The complex formed by fluorine replacing oxygen and a magnesium vacancy in cubic magnesium oxide (MgO) in Fm-3m (charge +2, spin 3/2, about C2v symmetry, nucleus: O with 6 Mg at 2.08 to 2.14 Å, 5.12 Å from the atom with the most spin, mean of 2 alike) was studied in HSE06 hybrid DFT (remark: HSE06, which gave the structure, may spread the hole too far), where its isotropic hyperfine parameter a for ¹⁷O equals -0.68 MHz, its axial component of the ¹⁷O hyperfine tensor, (A∥ − A_iso)/2 equals -1.77 MHz, its eQV_zz/h at the ¹⁷O nucleus equals -0.76 MHz, its electric field gradient asymmetry parameter equals 0.49, its integrated spin magnetization in the atom's Voronoi volume equals 0.029 electrons and its l = 0 projected spin population in the atom's PAW sphere equals 0.001 electrons. Within DD-PBE0 on HSE06 geometries, bromine replacing oxygen in monoclinic hafnia in P21/c (charge +2, spin 1/2, on the O site with 3 Hf at a mean 2.08 Å, about C1 symmetry, nucleus: O with 3 Hf at 2.04 to 2.15 Å, 2.64 Å from the atom with the most spin) (remark: this charge is never the stable one) is found to have an isotropic hyperfine parameter a for ¹⁷O of -7.33 MHz, an axial component of the ¹⁷O hyperfine tensor, (A∥ − A_iso)/2 of -6.23 MHz, an eQV_zz/h at the ¹⁷O nucleus of -0.87 MHz and an integrated spin magnetization in the atom's Voronoi volume of 0.035 electrons. The complex formed by chlorine replacing oxygen and nitrogen replacing oxygen in monoclinic zirconium dioxide (charge +1, spin 1/2, on the O site with 3 Zr at a mean 2.09 Å and the O site with 3 Zr at a mean 2.09 Å, about C1 symmetry, nucleus: O with 3 Zr at 2.04 to 2.22 Å, 2.77 Å from the atom with the most spin) was studied in r2SCAN on HSE06 geometries (remark: this charge is never the stable one; in a test radical the isotropic part was over 25% off the all-electron value), where its isotropic hyperfine parameter a for ¹⁷O equals -12.1 MHz and its axial component of the ¹⁷O hyperfine tensor, (A∥ − A_iso)/2 equals -6.02 MHz. Yttrium replacing germanium in tetragonal germania (charge 0, spin 1/2, about Cs symmetry, nucleus: O with 2 Ge at 1.93 to 1.96 Å and 1 Y at 2.30 Å, with the most spin) was studied in PBEsol on HSE06 geometries, where its isotropic hyperfine parameter a for ¹⁷O equals -14.3 MHz, its axial component of the ¹⁷O hyperfine tensor, (A∥ − A_iso)/2 equals -52.0 MHz, its eQV_zz/h at the ¹⁷O nucleus equals -1.71 MHz and its integrated spin magnetization in the atom's Voronoi volume equals 0.349 electrons. Osmium replacing gallium in monoclinic IGZO (InGaZnO4) in P2/m (Ga and Zn ordered in rows, charge 0, spin 3/2, about Cs symmetry, nucleus: O with 1 Ga at 1.84 Å, 1 Os at 1.96 Å and 1 Zn at 2.03 Å, 1.96 Å from the atom with the most spin, mean of 2 alike) was studied in DD-PBE0 on HSE06 geometries, where its isotropic hyperfine parameter a for ¹⁷O equals -13.0 MHz, its axial component of the ¹⁷O hyperfine tensor, (A∥ − A_iso)/2 equals 3.41 MHz, its eQV_zz/h at the ¹⁷O nucleus equals 4.62 MHz and its integrated spin magnetization in the atom's Voronoi volume equals 0.178 electrons. Germanium replacing yttrium in cubic yttria in Ia-3 (charge 0, spin 1/2, on the Y site with 6 O at a mean 2.28 Å, about C3 symmetry, nucleus: O with 3 Y at 2.17 to 2.23 Å, 2.62 Å from the atom with the most spin, mean of 3 alike) was studied in r2SCAN on HSE06 geometries (remark: this charge is never the stable one; in a test radical the isotropic part was over 25% off the all-electron value), where its isotropic hyperfine parameter a for ¹⁷O equals -41.7 MHz and its axial component of the ¹⁷O hyperfine tensor, (A∥ − A_iso)/2 equals -8.85 MHz. The complex formed by fluorine replacing oxygen and a hydrogen interstitial in theta-aluminum oxide (charge -1, spin 1/2, on the O site with 3 Al at a mean 1.83 Å, about C1 symmetry, nucleus: O with 4 Al at 1.80 to 1.97 Å, 1.8 Å from the atom with the most spin) was studied in DD-PBE0 on HSE06 geometries (remark: this charge is never the stable one), where its isotropic hyperfine parameter a for ¹⁷O equals -90.0 MHz, its axial component of the ¹⁷O hyperfine tensor, (A∥ − A_iso)/2 equals -6.65 MHz, its eQV_zz/h at the ¹⁷O nucleus equals 0.38 MHz and its integrated spin magnetization in the atom's Voronoi volume equals 0.056 electrons. Within DD-PBE0 on HSE06 geometries, the complex formed by aluminum replacing silicon and fluorine replacing oxygen in hafnon (hafnium silicate) (charge -1, spin 1/2, about Cs symmetry, nucleus: O with 1 Si at 1.60 Å and 2 Hf at 2.18 to 2.19 Å, 2.18 Å from the atom with the most spin, mean of 2 alike) (remark: this charge is never the stable one) is found to have an isotropic hyperfine parameter a for ¹⁷O of 7.35 MHz, an axial component of the ¹⁷O hyperfine tensor, (A∥ − A_iso)/2 of -1.88 MHz and an integrated spin magnetization in the atom's Voronoi volume of 0.048 electrons.